DFT results

With ωB97M-V/SMD//B3LYP-D4, we obtain for aqueous silicon–hydrogen bond oxidation in the SiH(SiH3)2–H cluster model of Si with HOCl as the oxidizer (one-step oxidation pathway at c_etchant = 1 M, model with 3 additional explicit H₂O) (remark: this method missed its lab check; only the oxidant's O transfer was searched, and its Cl transfer may be much faster) a gas-phase electronic part of the Gibbs energy barrier at 25 °C of 143.0 kJ/mol, a continuum solvation part of the Gibbs energy barrier at 25 °C of -47.3 kJ/mol, a zero-point part of the Gibbs energy barrier at 25 °C of -2.7 kJ/mol and a thermal enthalpy part of the Gibbs energy barrier at 25 °C of 2.1 kJ/mol.

With ωB97M-V/SMD//B3LYP-D4, we obtain for the aqueous cleavage of the Si-Si bond of SiH(SiH3)2-SiH3 (a cluster model of silicon) by F⁻ (3 further explicit waters, etchant at 1 mol/L, associative path) (remark: this method missed its lab check) a gas-phase electronic part of the Gibbs energy barrier at 25 °C of -26.5 kJ/mol, a continuum solvation part of the Gibbs energy barrier at 25 °C of 85.6 kJ/mol, a zero-point part of the Gibbs energy barrier at 25 °C of -5.1 kJ/mol, a thermal enthalpy part of the Gibbs energy barrier at 25 °C of -1.5 kJ/mol and an entropic (-TΔS) part of the Gibbs energy barrier at 25 °C of 57.2 kJ/mol.

With ωB97M-V/SMD//B3LYP-D4, we obtain for the cleavage of the Si–N bond in the silicon nitride model cluster Si(NHSiH3)2(NH2)-NHSiH3 by aqueous HF2⁻ in the presence of NH4⁺ (reactants plus 3 explicit H2O, preformed etchant complex conc. 1 M, associative mechanism) (remark: this method missed its lab check; probably overstates the barrier, as another protonated group would leave first; ωB97M-V's Si-N barriers are far below those from measured etch rates) a gas-phase electronic part of the Gibbs energy barrier at 25 °C of 26.9 kJ/mol, a continuum solvation part of the Gibbs energy barrier at 25 °C of 28.9 kJ/mol, a zero-point part of the Gibbs energy barrier at 25 °C of -11.1 kJ/mol, a thermal enthalpy part of the Gibbs energy barrier at 25 °C of -2.5 kJ/mol and an entropic (-TΔS) part of the Gibbs energy barrier at 25 °C of 5.2 kJ/mol.

With ωB97M-V/SMD//B3LYP-D4, we obtain for aqueous silicon–hydrogen bond oxidation in the Si(SiH3)3–H cluster model of Si with HO2⁻ as the oxidant (one-step oxidation pathway at c_etchant = 1 M, model with 6 additional explicit H₂O) (remark: this method missed its lab check; probably too high, as this functional overestimates saddles with a long O-O bond) a gas-phase electronic part of the Gibbs energy barrier at 25 °C of -39.5 kJ/mol, a continuum solvation part of the Gibbs energy barrier at 25 °C of 85.3 kJ/mol, a zero-point part of the Gibbs energy barrier at 25 °C of 4.2 kJ/mol, a thermal enthalpy part of the Gibbs energy barrier at 25 °C of 2.1 kJ/mol and an entropic (-TΔS) part of the Gibbs energy barrier at 25 °C of 49.9 kJ/mol.

Calculations on the cleavage of the Si–O bond in the Hf silicate model cluster SiF3-OHf(OH)3 by aqueous H3PO4 (extra explicit waters: 3, etchant: 1 M, mechanism: associative) with ωB97M-V/SMD//B3LYP-D4 (remark: this method missed its lab check; the metal has fewer neighbors than in many solids, so may react far more easily than its film; the metal may hold too few waters; forms with a further bridge, which can be much lower, were left out) yield a gas-phase electronic part of the Gibbs energy barrier at 25 °C of 235.8 kJ/mol, a continuum solvation part of the Gibbs energy barrier at 25 °C of -175.5 kJ/mol, a zero-point part of the Gibbs energy barrier at 25 °C of -5.3 kJ/mol, a thermal enthalpy part of the Gibbs energy barrier at 25 °C of 0.5 kJ/mol and an entropic (-TΔS) part of the Gibbs energy barrier at 25 °C of -1.1 kJ/mol.

Calculations on the aqueous cleavage of the Ge-O bond of Ge(GeH3)3-OH (a cluster model of germanium) by acid hydrolysis with H3O⁺ (extra explicit waters: 3, etchant: 1 M, mechanism: associative) with ωB97M-V/SMD//B3LYP-D4 (remark: this method missed its lab check; the vibrations don't confirm a saddle) yield a gas-phase electronic part of the Gibbs energy barrier at 25 °C of -55.7 kJ/mol, a continuum solvation part of the Gibbs energy barrier at 25 °C of 27.2 kJ/mol, a zero-point part of the Gibbs energy barrier at 25 °C of 4.2 kJ/mol, a thermal enthalpy part of the Gibbs energy barrier at 25 °C of -1.8 kJ/mol and an entropic (-TΔS) part of the Gibbs energy barrier at 25 °C of 58.1 kJ/mol.

Calculations on the water-only wet etch step on an oxidized Hf nitride surface (cluster Hf(OH)3-NHHf(OH)3, Hf-N bond hydrolyzed) (pure-water hydrolysis, 3 explicit water molecules added) with ωB97M-V/SMD//B3LYP-D4 (remark: this method missed its lab check; the metal has fewer neighbors than in many solids, so may react far more easily than its film; the metal may hold too few waters; ωB97M-V's barriers on metals are below measured ones; forms with a further bridge, which can be much lower, were left out) yield a gas-phase electronic part of the Gibbs energy barrier at 25 °C of 76.9 kJ/mol, a continuum solvation part of the Gibbs energy barrier at 25 °C of -20.7 kJ/mol, a zero-point part of the Gibbs energy barrier at 25 °C of 4.8 kJ/mol, a thermal enthalpy part of the Gibbs energy barrier at 25 °C of -5.3 kJ/mol and an entropic (-TΔS) part of the Gibbs energy barrier at 25 °C of 13.0 kJ/mol.

Calculations on NH3-assisted hydrolysis of the Si–N bond in the silicon nitride cluster model Si(NH2)2F-N(SiH3)2 in aqueous solution (extra explicit waters: 3, etchant: 1 M, mechanism: associative) with ωB97M-V/SMD//B3LYP-D4 (remark: this method missed its lab check; probably overstates the barrier, as another protonated group would leave first; ωB97M-V's Si-N barriers are far below those from measured etch rates) yield a gas-phase electronic part of the Gibbs energy barrier at 25 °C of 112.1 kJ/mol, a continuum solvation part of the Gibbs energy barrier at 25 °C of -31.3 kJ/mol, a zero-point part of the Gibbs energy barrier at 25 °C of -10.9 kJ/mol, a thermal enthalpy part of the Gibbs energy barrier at 25 °C of -3.1 kJ/mol and an entropic (-TΔS) part of the Gibbs energy barrier at 25 °C of 8.4 kJ/mol.